Calculated properties

w-aluminum nitride, nearest-neighbor Sc<sub>Al</sub>–Mg<sub>Al</sub> pair, charge 0, spin 1/2, about Cs symmetry, nucleus: Al with 4 N at 1.87 to 1.91 Å, 1.91 Å from the atom with the most spin, mean of 2 alike
functional: PBEsol on HSE06 geometries
²⁷Al nuclear quadrupole coupling constant (NQCC): 4.59 MHz
Voronoi atomic spin population ρ: 0.000 electrons